## ZrNi3 in P63/mmc
r2SCAN results
average volume per atom: 12.8 Å³/atom

## Sc₄NaSe₅ in I4/m
r2SCAN+rVV10 results
average volume per atom: 20.7 Å³/atom

## WTeBr4 in I4
r2SCAN+rVV10 results
average volume per atom: 32.8 Å³/atom

## MoHg₂Te₂O₈ in P-1
r2SCAN results
average volume per atom: 18.9 Å³/atom